amorphous In-Ga oxide (In:Ga = 1:2), O atom (neighbours Ga at 1.86 Å (which has 5 O), Ga at 1.93 Å (5 O), In at 2.44 Å (6 O); 2.87 Å from the defect) at an O vacancy (charge +2; the missing O was bonded to 1 In and 2 Ga; nearest metals Ga at 2.1 Å, Ga at 2.4 Å, Ga at 2.8 Å, In at 3.2 Å and Ga at 3.4 Å) | r2SCAN meta-GGA (remark: such values missed their lab check; a learned potential made the glass; includes a lasting rearrangement of the glass) | quadrupole coupling C_Q of ¹⁷O 5.48 MHz | field-gradient asymmetry η 0.39
amorphous In-Ga oxide (In:Ga = 1:5), O atom (bonded to 1 In and 2 Ga at 1.84 to 2.09 Å), defect-free, quenched sample 6 | LAK on r2SCAN geometries (remark: such values missed their lab check; a learned potential made the glass) | quadrupole coupling C_Q of ¹⁷O 5.44 MHz
gallium zinc oxide (amorphous, 1 Ga per 5 Zn), O atom (bonded to 4 Zn; 3.15 Å from the defect) at an O vacancy (charge +2; the missing O was bonded to 1 Ga and 2 Zn; nearest metals Zn at 2.2 Å, Zn at 2.3 Å, Ga at 2.7 Å, Ga at 3.1 Å and Zn at 3.3 Å) | r2SCAN meta-GGA (remark: such values missed their lab check; a learned potential made the glass; includes a lasting rearrangement of the glass) | quadrupole coupling C_Q of ¹⁷O -2.08 MHz | field-gradient asymmetry η 0.56
indium gallium oxide (amorphous, 2 In per 1 Ga), O atom (bonded to 4 In at 2.07 to 2.44 Å), defect-free, melt-quenched sample 8 | LAK on r2SCAN geometries (remark: such values missed their lab check; a learned potential made the glass) | quadrupole coupling C_Q of ¹⁷O -0.75 MHz
indium zinc oxide (amorphous, 1 In per 3 Zn), O atom (neighbours Zn at 1.90 Å (which has 4 O), Zn at 2.01 Å (4 O), Zn at 2.02 Å (4 O), In at 2.08 Å (5 O); 2.39 Å from the defect) at an O vacancy (charge +2; the missing O was bonded to 2 In and 2 Zn; nearest metals Zn at 2.1 Å, Zn at 2.5 Å, In at 2.5 Å, Zn at 2.9 Å and In at 2.9 Å) | r2SCAN meta-GGA (remark: such values missed their lab check; a learned potential made the glass; includes a lasting rearrangement of the glass) | quadrupole coupling C_Q of ¹⁷O -2.14 MHz | field-gradient asymmetry η 0.22
gallium zinc oxide (amorphous, 1 Ga per 2 Zn), O atom (bonded to 1 Ga and 2 Zn; 2.51 Å from the defect) at interstitial H (charge -1; as a hydroxyl; nearest metals Zn at 2.5 Å, Zn at 2.6 Å, Ga at 2.7 Å, Zn at 2.7 Å and Ga at 2.7 Å) | LAK on r2SCAN geometries (remark: such values missed their lab check; a learned potential made the glass; metals trap two of the electrons, and in HSE06 such forms are almost never as stable as charge +1; includes a lasting rearrangement of the glass) | quadrupole coupling C_Q of ¹⁷O 4.17 MHz
amorphous In-Ga-Zn-O (In:Ga:Zn = 2:3:1), O atom (bonded to 3 Ga; 3.38 Å from the defect) at interstitial H (charge -1; as a hydroxyl; nearest metals Ga at 2.4 Å, Ga at 2.5 Å, In at 2.6 Å, Ga at 2.7 Å and In at 2.9 Å) | HSE06 on r2SCAN geometries (remark: such values missed their lab check; a learned potential made the glass; it may ionize in a larger cell; metals trap two of the electrons, and in HSE06 such forms are almost never as stable as charge +1) | quadrupole coupling C_Q of ¹⁷O 5.98 MHz
amorphous In-Zn oxide (In:Zn = 1:2), O atom (bonded to 4 Zn at 1.95 to 2.02 Å), defect-free, quenched sample 3 | LAK on r2SCAN geometries (remark: such values missed their lab check; a learned potential made the glass) | quadrupole coupling C_Q of ¹⁷O 2.52 MHz
gallium zinc oxide (amorphous, 5 Ga per 1 Zn), O atom (bonded to 3 Ga at 1.88 to 2.00 Å), defect-free, melt-quenched sample 8 | LAK on r2SCAN geometries (remark: such values missed their lab check; a learned potential made the glass) | quadrupole coupling C_Q of ¹⁷O 4.65 MHz
indium zinc oxide (amorphous, 2 In per 1 Zn), O atom (bonded to 3 In and 1 Zn; 3.72 Å from the defect) at an O vacancy with one H 2.8 Å away (charge -1; as H on metal; the missing O was bonded to 3 In; the metals nearest to the vacant site are In at 1.4 Å, Zn at 2.0 Å, Zn at 2.4 Å, In at 2.5 Å and Zn at 3.2 Å) | LAK on r2SCAN geometries (remark: such values missed their lab check; a learned potential made the glass; the structure isn't a minimum in HSE06; it may ionize in a larger cell; metals trap two of the electrons, and in HSE06 such forms are almost never as stable as charge +1) | quadrupole coupling C_Q of ¹⁷O -2.11 MHz
amorphous Ga2O3, O atom (bonded to 3 Ga at 1.86 to 1.90 Å) (the highest in coupling of 4 such), defect-free, melt-quenched sample 7 | LAK on r2SCAN geometries (remark: such values missed their lab check; a learned potential made the glass) | quadrupole coupling C_Q of ¹⁷O 6.31 MHz
indium zinc oxide (amorphous, 1 In per 5 Zn), O atom (bonded to 1 In and 3 Zn; 3.58 Å from the defect) at two interstitial H from a split H2 (charge 0; as one H on metal and a hydroxyl; the metals nearest to either H are Zn at 1.7 Å, Zn at 1.7 Å, Zn at 2.3 Å, Zn at 2.4 Å and Zn at 2.6 Å) | r2SCAN meta-GGA (remark: such values missed their lab check; a learned potential made the glass) | quadrupole coupling C_Q of ¹⁷O -2.54 MHz | field-gradient asymmetry η 0.33
amorphous In-Ga-Zn oxide (In:Ga:Zn = 1:3:6), O atom (bonded to 2 Ga and 1 Zn; 3.96 Å from the defect) (the lower in coupling of 2 such) at interstitial H (charge -1; as a hydroxyl; nearest metals Ga at 2.5 Å, Zn at 2.5 Å, In at 3.0 Å, In at 3.0 Å and Ga at 3.0 Å) | LAK on r2SCAN geometries (remark: such values missed their lab check; a learned potential made the glass; it may ionize in a larger cell; metals trap two of the electrons, and in HSE06 such forms are almost never as stable as charge +1) | quadrupole coupling C_Q of ¹⁷O 5.05 MHz
gallium zinc oxide (amorphous, 2 Ga per 1 Zn), O atom (bonded to 2 Ga and 1 Zn at 1.81 to 1.91 Å), defect-free, melt-quenched sample 7 | LAK on r2SCAN geometries (remark: such values missed their lab check; a learned potential made the glass) | quadrupole coupling C_Q of ¹⁷O 4.95 MHz
indium gallium oxide (amorphous, 1 In per 1 Ga), O atom (bonded to 3 Ga; 3.85 Å from the defect) at an O vacancy with one H 2.1 Å away (charge -1; as H on metal; the missing O was bonded to 3 Ga; the metals nearest to the vacant site are Ga at 1.7 Å, In at 1.7 Å, Ga at 2.7 Å, Ga at 3.3 Å and Ga at 3.4 Å) | LAK on r2SCAN geometries (remark: such values missed their lab check; a learned potential made the glass; metals trap two of the electrons, and in HSE06 such forms are almost never as stable as charge +1; includes a lasting rearrangement of the glass) | quadrupole coupling C_Q of ¹⁷O 5.02 MHz
amorphous In-Ga-Zn-O (In:Ga:Zn = 1:2:1), O atom (bonded to 3 Ga; 3.62 Å from the defect) at an O vacancy holding one H (charge +1; as H on metal; the missing O was bonded to 1 In, 1 Ga and 1 Zn; nearest metals Ga at 1.8 Å, Zn at 2.3 Å, In at 2.6 Å, Ga at 3.2 Å and Zn at 3.3 Å) | HSE06 on r2SCAN geometries (remark: such values missed their lab check; a learned potential made the glass) | quadrupole coupling C_Q of ¹⁷O 5.22 MHz
amorphous In-Ga-Zn-O (In:Ga:Zn = 10:1:1), O atom (bonded to 4 In; 3.35 Å from the defect) at an O vacancy holding one H (charge +1; as H on metal; the missing O was bonded to 3 In and 1 Ga; nearest metals Ga at 1.9 Å, In at 2.3 Å, In at 2.5 Å, In at 2.8 Å and In at 3.5 Å) | LAK on r2SCAN geometries (remark: such values missed their lab check; a learned potential made the glass; the sign means little, as η is near 1) | quadrupole coupling C_Q of ¹⁷O -2.37 MHz
indium gallium oxide (amorphous, 3 In per 1 Ga), O atom (bonded to 1 In and 2 Ga; 1.92 Å from the defect) at interstitial H (charge +1; as a hydroxyl; nearest metals Ga at 2.2 Å, In at 2.6 Å, In at 2.6 Å, In at 2.7 Å and In at 2.7 Å) | HSE06 on r2SCAN geometries (remark: such values missed their lab check; a learned potential made the glass) | quadrupole coupling C_Q of ¹⁷O 4.92 MHz
amorphous In-Ga-Zn-O (In:Ga:Zn = 1:1:2), O atom (bonded to 1 Ga and 3 Zn at 1.85 to 2.15 Å), defect-free, melt-quenched sample 8 | r2SCAN with semicore states (remark: such values missed their lab check; a learned potential made the glass) | quadrupole coupling C_Q of ¹⁷O 2.66 MHz
amorphous In-Ga-Zn oxide (In:Ga:Zn = 1:4:1), O atom (bonded to 2 Ga and 1 Zn; 3.44 Å from the defect) at interstitial H (charge -1; as a hydroxyl; nearest metals Ga at 2.4 Å, Zn at 2.4 Å, Ga at 2.5 Å, Ga at 2.5 Å and In at 2.8 Å) | LAK on r2SCAN geometries (remark: such values missed their lab check; a learned potential made the glass; metals trap two of the electrons, and in HSE06 such forms are almost never as stable as charge +1) | quadrupole coupling C_Q of ¹⁷O 4.95 MHz
amorphous In-Ga-Zn-O (In:Ga:Zn = 2:1:3), O atom (neighbours Zn at 1.94 Å (which has 5 O), In at 1.98 Å (6 O), In at 2.03 Å (6 O); 2.8 Å from the defect) at interstitial H (charge -1; as H on metal; nearest metals Ga at 1.6 Å, Zn at 1.9 Å, Zn at 3.1 Å, In at 3.2 Å and In at 3.3 Å) | r2SCAN meta-GGA (remark: such values missed their lab check; a learned potential made the glass; usually not the lowest form at this charge; includes a lasting rearrangement of the glass) | quadrupole coupling C_Q of ¹⁷O 4.42 MHz | field-gradient asymmetry η 0.36
amorphous Ga-Zn oxide (Ga:Zn = 1:1), O atom (bonded to 2 Ga and 2 Zn; 3.12 Å from the defect) (the higher in coupling of 2 such) at an O vacancy holding two H (charge 0; as two H on metals; the missing O was bonded to 2 Ga and 1 Zn; nearest metals Ga at 1.8 Å, Ga at 1.9 Å, Zn at 2.4 Å, Zn at 2.6 Å and Ga at 3.4 Å) | HSE06 on r2SCAN geometries (remark: such values missed their lab check; a learned potential made the glass; includes a lasting rearrangement of the glass) | quadrupole coupling C_Q of ¹⁷O 3.48 MHz
amorphous In-Ga-Zn oxide (In:Ga:Zn = 5:1:6), O atom (bonded to 3 In and 1 Zn; 3.11 Å from the defect) at an O vacancy (charge +2; the missing O was bonded to 2 In and 2 Zn; nearest metals Zn at 2.1 Å, In at 2.2 Å, In at 2.3 Å, Zn at 2.4 Å and Zn at 3.2 Å) | LAK on r2SCAN geometries (remark: such values missed their lab check; a learned potential made the glass) | quadrupole coupling C_Q of ¹⁷O 1.81 MHz
a-InGaZnO4 at a low density of 5.53 g/cm³, O atom (neighbours Zn at 1.92 Å (which has 3 O), In at 2.07 Å (6 O), In at 2.14 Å (4 O); 2.65 Å from the defect) at an O vacancy with one H 2.2 Å away (charge -1; as H on metal; the missing O was bonded to 2 In and 1 Ga; the metals nearest to the vacant site are In at 1.4 Å, In at 1.9 Å, Ga at 2.9 Å, Zn at 3.0 Å and Ga at 3.1 Å) | HSE06 on r2SCAN geometries (remark: such values missed their lab check; a learned potential made the glass; it may ionize in a larger cell; metals trap two of the electrons, and in HSE06 such forms are almost never as stable as charge +1) | quadrupole coupling C_Q of ¹⁷O 4.61 MHz | field-gradient asymmetry η 0.43